Computed values

With DFT-PBEsol, we obtain for PbNb₂CF₂ in P-3m1, #164 a net magnetic moment μ of 0.00 μB/atom.

Calculations on LaY₂IrCl₃ (lanthanum yttrium iridium chloride) in P2₁/m, #11 with r²SCAN+rVV10 yield a net magnetic moment μ of 0.00 μB/atom.

Calculations on wurtzite LiF in P63mc with r²SCAN+rVV10 yield a net magnetic moment μ of 0.00 μB/atom.

With DFT-r2SCAN, we obtain for Li₂ScIO₆ in R3, #146 a net magnetic moment μ of 0.00 μB/atom.

Calculations on Li₂BeSbH in R3m, #160 with DFT-HSE06 yield a net magnetic moment μ of 0.00 μB/atom.

With DFT-r2SCAN, we obtain for ScRuAs (scandium ruthenium arsenide) in P-62m, #189 a net magnetic moment μ of 0.00 μB/atom.

Calculations on RbOs₂O₈Br in P6₃/mmc, #194 with r²SCAN+rVV10 yield a net magnetic moment μ of 0.00 μB/atom.

Calculations on ReAl in P4/nmm with r²SCAN+rVV10 yield a net magnetic moment μ of 0.00 μB/atom.

Calculations on nickel diantimonide in Pa-3, #205 with DFT-r2SCAN yield a net magnetic moment μ of 0.00 μB/atom.

Calculations on CsZrSCl7 in P1 with r²SCAN+rVV10 yield a net magnetic moment μ of 0.00 μB/atom.

With DFT-r2SCAN, we obtain for MgBr₂O₄ in P2₁/c, #14 a net magnetic moment μ of 0.00 μB/atom.

With r²SCAN+rVV10, we obtain for calcium chloride in Pca2₁, #29 a net magnetic moment μ of 0.00 μB/atom.

With DFT-r2SCAN, we obtain for cubic perovskite sodium tantalum oxide a net magnetic moment μ of 0.00 μB/atom.

Calculations on Li2HfN2 in P-3m1 with optB86b-vdW yield a net magnetic moment μ of 0.00 μB/atom.

With r²SCAN+rVV10, we obtain for TlRe₃Se₄Cl₂ in P-1, #2 a net magnetic moment μ of 0.00 μB/atom.

Calculations on AgInTe2 in I-42d with r²SCAN+rVV10 yield a net magnetic moment μ of 0.00 μB/atom.

With r²SCAN+rVV10, we obtain for Cs3CuTeS9 in Cmce a net magnetic moment μ of 0.00 μB/atom.

With DFT-r2SCAN, we obtain for cubic perovskite KOsO₃ a net magnetic moment μ of 0.00 μB/atom.

Calculations on ytterbium diboride in P6/mmm, #191 with DFT-r2SCAN (remark: the magnetic order is undecided) yield a net magnetic moment μ of 0.00 μB/atom.

With DFT-r2SCAN, we obtain for Rb₂LiTeI in P4/nmm, #129 a net magnetic moment μ of 0.00 μB/atom.

Calculations on the Li-Pd-Cu compound Li₂PdCu in Fm-3m, #225 with DFT-PBEsol yield a net magnetic moment μ of 0.00 μB/atom.

With r²SCAN+rVV10, we obtain for monoclinic silicon arsenide in C2/m, #12 a net magnetic moment μ of 0.00 μB/atom.

With DFT-r2SCAN, we obtain for Hf₂Zr₃Ir₃N (hafnium zirconium iridium nitride) in P6₃/mcm, #193 a net magnetic moment μ of 0.00 μB/atom.

With DFT-r2SCAN, we obtain for NaLuPd₆O₈ (sodium lutetium palladium oxide) in Pm-3, #200 a net magnetic moment μ of 0.00 μB/atom.

Calculations on Li₂PdSi (lithium palladium silicide) in F-43m, #216 with DFT-PBE yield a net magnetic moment μ of 0.00 μB/atom.

With DFT-r2SCAN, we obtain for LaAcO₂Te in P4/mmm, #123 a net magnetic moment μ of 0.00 μB/atom.

With r²SCAN+rVV10, we obtain for Na₄HgP₂ (sodium mercury phosphide) in R-3m, #166 a net magnetic moment μ of 0.00 μB/atom.

Calculations on AcHO in Pnma, #62 with DFT-r2SCAN yield a net magnetic moment μ of 0.00 μB/atom.

With r²SCAN+rVV10, we obtain for RbAg2TaS4 in I-42m a net magnetic moment μ of 0.00 μB/atom.

With DFT-r2SCAN, we obtain for irarsite (IrAsS) in P213 a net magnetic moment μ of 0.00 μB/atom.

With r²SCAN+rVV10, we obtain for Cs₃Tl₄Ca₂Cl₁₁ (cesium thallium calcium chloride) in Imm2, #44 a net magnetic moment μ of 0.00 μB/atom.

With r²SCAN+rVV10, we obtain for the Th-Os-Zn compound ThOsZn in Imma, #74 a net magnetic moment μ of 0.00 μB/atom.